With PBEsol, we obtain for the neutral lanthanum vacancy (3-fold site) in orthorhombic Ir$_{2}$La$_{5}$Sn [#69] (32-atom simulation cell) a D(E) averaged from about 0.4 eV below to about 0.4 eV above E$_{F}$ of 0.935 states/eV per atom.
With HSE06, we obtain for the (010) surface of Pd2In [Pnma] (4.2 Å film) (remark: doubtful: the cells may differ in a second way, such as a distortion that only some of them made, so their differences needn't come from the stated change) a work function of 4.44 eV.
With r2SCAN, we obtain for Be substituting for Si in Ta2Si [I4/mcm] (12.5% Be) a lattice constant a of 6.155 angstrom, a c-axis length of 5.022 angstrom, a ⟨d⟩ from the doped site to its 10 NNs of 2.562 angstrom and a lattice volume change on a per-atom basis of -0.968 %.
With PET-MAD-S 1.6 (machine-learned potential), we obtain for HgZn2S2Te [Imm2] a bulk modulus K of 58 GPa.